Ru(0001), with a full layer of H in fcc hollows, O atom (bonded to O, and to Ru of the surface) of intact adsorbed O2, coverage 0.99 per nm² | RPBE ΔSCF on r²SCAN+rVV10 geometries (remark: not checked against measurements; at best metastable, as a reacted form is lower; a bond of the surface opens) | oxygen 1s core-electron binding energy shift (ΔCEBE) from O bonded to 2 H in gaseous H2O, after addition of the work function of the surface without adsorbate -4.59 eV
polar orthorhombic (Pca21) HfO2 with Si on 6.25% of the cation sites, (001) film at +1% biaxial strain, one quasi-random Hf30Si2O64 cell, uniform polarization reversal with the polar and spacer layers swapping roles | r²SCAN+rVV10 (remark: this method missed its lab check; the polar phase is strongly distorted; the path passes a structure below both polar states; real films switch at far lower fields) | ideal coercive field from the steepest point of the switching energy profile, forward 16.7 MV/cm | intrinsic switching field from the maximum slope of the energy path, backward 21.5 MV/cm
Si (Fd-3m) with B on 3.12% of the Si sites (1.5×10²¹ cm⁻³), periodic array of neutral dopants, at the undoped r2SCAN lattice, no spin-orbit coupling | r2SCAN (remark: not checked against measurements) | band velocity at EF normalised to the undoped value after correction for band folding by the dopant array 1 | Bloch spectral weight of the unfolded band at the Fermi level EF 99 % | contribution of boron orbitals to the band on the Fermi surface (FS) 4.1 % | projection of the pristine host band onto the atom the dopant replaces, at the Fermi surface 3.1 %
amorphous InGaZnO4, O atom (bonded to 1 In, 2 Ga and 1 Zn; to 1 In and 2 Ga without the defect; 2.90 Å from the defect) at interstitial H (charge -1; as H on metal; nearest metals In at 2.1 Å, In at 2.1 Å, Zn at 2.7 Å, Ga at 2.7 Å and In at 2.7 Å) | HSE06 on r²SCAN geometries (remark: such values missed their lab check; a learned potential made the glass; usually not the lowest form at this charge; the sign means little, as η is near 1) | C_Q(¹⁷O) 3.95 MHz
gas-phase ion-pair formation e⁻ + AlH2(NEt2) → AlH2⁻ + NEt2⁺ (rearranged) + e⁻ | B2GP-PLYP-D3(BJ)//ωB97X-D3(BJ) (remark: not checked against measurements) | thermochemical onset at 0 K 8.16 eV
the gas-phase protolysis CoCp(CO)2 + N2H4 → Co(NH2NH)(CO)2 + CpH | transition-state theory with Eckart tunneling on ωB97M-V//ωB97X-D3(BJ) (remark: this method missed its lab check on rates) | log₁₀ of the rate coefficient in cm³ molecule⁻¹ s⁻¹ at 100 °C in the high-pressure limit -36.4 | log₁₀ of the rate coefficient in cm³ molecule⁻¹ s⁻¹ at 200 °C in the high-pressure limit -31.9 | log₁₀ of the rate coefficient in cm³ molecule⁻¹ s⁻¹ at 300 °C in the high-pressure limit -28.9 | log₁₀ of the rate coefficient in cm³ molecule⁻¹ s⁻¹ at 400 °C in the high-pressure limit -26.7
single ruthenium atom substituted into the iridium lattice 2.2 Å beneath the (111) face | r²SCAN+rVV10 on rescaled rev-vdW-DF2 geometries (remark: the same calculation in rev-vdW-DF2 missed its lab check on pure metals) | substitution energy of Ru for Ir relative to bulk Ru and bulk Ir -0.32 eV | ΔE_seg (this site minus the equivalent site at 4.4 Å depth) -0.14 eV
gas-phase dissociation GaH2(NHMe) → GaH2 + NHMe | CCSD(T)//ωB97X-D3(BJ) (remark: not checked against measurements) | bond dissociation energy D_0 3.78 eV
clean Si0.5Ge0.5(001)-(2×1), coherently strained to the Si lattice constant (−2.0%), reaction SiH2Cl2(g) → SiHCl2* + H* (dissociative adsorption) at the two atoms of one dimer (bare Ge and bare Ge), cell cross-section 2.36 nm² parallel to the surface | r²SCAN+rVV10 (remark: one random arrangement of the alloy) | TS distance between the Si and Ge atoms that become bonded 2.65 angstrom | TS distance between the H and Ge atoms that become bonded 1.69 angstrom | R(Si-H) in the transition-state geometry, bond broken 1.71 angstrom | lower bound on the TS imaginary frequency 121 1/cm
hydrogen-covered 2×1 silicon (001) surface, band of the Si-H stretch of SiH bonded to B and two Si (one mode per cell) at the reacting site after the step BH3(g) + H* → BH2* + H2(g) (at a surface Si atom), cell covering 2.4 square nanometres | r²SCAN+rVV10 (remark: the product may have lower forms) | mean bond distance of the stretching bonds 1.499 angstrom | bond-parallel Cartesian force constant k∥ between the two bonded atoms 15.4 eV/Å²
NiAl [Pm-3m], randomly placed interstitial C atoms, 11.8 per 100 lattice sites, begun on the site that a learned potential chose | PBEsol (remark: the interstitials may not be on their most stable site; many interstitials left their starting site; many defects may have changed form on relaxing; a cell changed shape, which a film might not allow) | density ρ 5.72 g/cm3 | (V − V_perfect)/V_perfect at equal number of lattice sites (uncertainty ≥ 0.5 pp) 9.8 %
rock salt Al0.67Sc0.33N with Ti on 4.17% of the cation sites and C on 4.17% of the anion sites, stress-free, one quasi-random Al30Sc16Ti2C2N46 cell | HSE06 on r²SCAN+rVV10 geometries (remark: this method missed its lab check) | computed E_gap (counting any defect levels) 1.98 eV